Within r²SCAN on r²SCAN+rVV10 geometries, a C atom (bonded to H, 2 C and Hf; one of 10 alike) of intact adsorbed HfCp2Cl2 on dehydrated amorphous SiO2 surface exposing strained silicon atoms and bearing 1.4 free OH groups per square nanometer (surface coverage 0.69 nm⁻²) (remark: one small patch, and a learned potential made the glass; the surface is metastable, as it has a lower form) is found to have a Bader effective charge of carbon in the ground state of -0.08 e, a final-state Bader charge of C, including the core-hole charge of -1.27 e, a number of electrons gained by the adsorbate on core-hole formation from Bader analysis, which overestimates the charge transfer of 0.13 and a spread of initial-state C 1s binding-energy shifts over like sites (maximum minus minimum) of 0.54 eV. A C atom (bonded to 2 H, N and C) of intact adsorbed HNEtMe on hydroxylated m-HfO2(-111) with terminal and bridging OH coverages of 2.3 and 2.3 nm⁻² (surface coverage 0.76 nm⁻²) was studied in r²SCAN on r²SCAN+rVV10 geometries, where its Bader effective charge of carbon in the ground state equals 0.41 e, its final-state Bader charge of C, including the core-hole charge equals -0.74 e and its number of electrons gained by the adsorbate on core-hole formation from Bader analysis, which overestimates the charge transfer equals 0.12. Within r²SCAN on r²SCAN+rVV10 geometries, a C atom (bonded to O and S, and to O of the surface) of intact adsorbed COS on bare alpha-Al2O3 (0001) (surface coverage 0.73 nm⁻²) (remark: less sure, as electrons probably drifted into a level that the hole pulls down) is found to have a final-state Bader charge of C, including the core-hole charge of 0.27 e and a number of electrons gained by the adsorbate on core-hole formation from Bader analysis, which overestimates the charge transfer of 0.77. A C atom (in C2H10N3Si; bonded to 3 H and N; one of 2 alike) of the adsorbed product of the step N-SiH(NMe2)2* + N2H4 → N-SiH(NMe2)(NHNH2)* + HNMe2 (earlier: SiH(NMe2)3 binds at N-H and loses NMe2 as HNMe2) on β-Si3N4(0001) with 6.0 NH2 and 6.0 NH per nm² (coverage 0.67 per nm²) was studied in r²SCAN on r²SCAN+rVV10 geometries (remark: the product may have lower forms), where its Bader effective charge of carbon in the ground state equals 0.37 e, its final-state Bader charge of C, including the core-hole charge equals -0.76 e, its number of electrons gained by the adsorbate on core-hole formation from Bader analysis, which overestimates the charge transfer equals 0.09 and its spread of initial-state C 1s binding-energy shifts over like sites (maximum minus minimum) equals 0.08 eV.